With HSE06 on r2SCAN geometries, we obtain for an O atom (bonded to 1 In and 2 Ga; 3.10 Å from the defect) at interstitial H (charge +1; as a hydroxyl; nearest metals Ga at 2.4 Å, In at 2.5 Å, Ga at 2.6 Å, In at 2.7 Å and Ga at 2.8 Å) in a-In-Ga-O (cation ratio In:Ga = 1:2) (remark: such values missed their lab check; a learned potential made the glass) a C_Q (e²qQ/h) of ¹⁷O of 5.47 MHz.